At the DFT-HSE06 level, a V_As–2H complex near the Al$_2$O$_3$/As-terminated GaAs(001) interface (distance from interface 1 0.7 Å, within GaAs, upper (001) face ending in As and adjoining Al$_2$O$_3$) (remark: one site in one model; includes a wider rearrangement of the stack; the defect moves or rebonds away from this site; not checked against measurements) shows a binding energy (positive if bound) relative to 2 separate atoms of interstitial H 7.3 Å into the GaAs (Fermi level at mid-gap of GaAs) of 3.76 eV and a binding energy (positive if bound) relative to 2 separate atoms of interstitial H 7.3 Å into the GaAs (Fermi level at the CBM of GaAs) of 3.35 eV.